First-principles data

CsAgTcCl6 in P-31c was studied in r²SCAN+rVV10 shifted to the HSE06 gap, where its n_∞ equals 1.83, its high-frequency dielectric constant ε_∞ equals 3.36, its 589 nm refractive index equals 1.94, its Δn (long-wavelength limit) equals 0.069, its birefringence at 589 nm equals 0.141 and its direct absorption onset at α = 1 μm⁻¹ equals 2.62 eV.
Within r²SCAN+U shifted to the HSE06 gap, C-type CrP3O9 in Cc is found to have a n_∞ of 1.65, a high-frequency dielectric constant ε_∞ of 2.71, a 589 nm refractive index of 1.66, a Δn (long-wavelength limit) of 0.026, a birefringence at 589 nm of 0.029 and a V_d of 59.